DFT results

HISS gives an N vacancy with added H near the interface of Si3N4 on the polar faces of GaN (GaN(000-1)/a-Si3N4, N face, interface 2, distance 1.4 Å into a-Si3N4) (remark: one site in one model; shallow levels aren't counted; the passivant doesn't stay bonded at the defect; its depth differs with its charge) an energetically favoured charge state with EF at the top of the GaN valence band of 2 e and a charge state with the lowest formation energy for EF at the CBM of GaN of 0.00 e.
HSE06 gives calcium on the gallium site near the Al2O3/GaN(0001) interface (3.3 Å deep in GaN, interface 1, Ga-face (0001) GaN/Al2O3) (remark: one site in one model; shallow levels aren't counted) an energetically favoured charge state with EF at the top of the GaN valence band of 1 e and a charge state with the lowest formation energy for EF at the CBM of GaN of -1 e.
HISS gives N vacancy close to the GaN(0001)/HfO2 interface (4.1 Å into GaN from interface 1, Ga-polarity (0001) face of GaN touching HfO2, 4 bonds to Ga) (remark: one site in one model; shallow levels aren't counted) an energetically favoured charge state with EF at the top of the GaN valence band of 3 e and a charge state with the lowest formation energy for EF at the CBM of GaN of -1 e.
r2SCAN gives interstitial O near the Al2SiO5/GaN(0001) interface (0.0 Å into the amorphous Al2SiO5 from interface 2, the N face, (000-1), of GaN against Al2SiO5, bonded to 1 Al + 3 Ga at charge +2, bonded to 1 Ga + 2 Si at charge -2) (remark: one site in one model; shallow levels aren't counted; includes a wider rearrangement of the stack; the defect moves or rebonds away from this site; its depth differs with its charge) an energetically favoured charge state with EF at the top of the GaN valence band of 2 e and a charge state with the lowest formation energy for EF at the CBM of GaN of -2 e.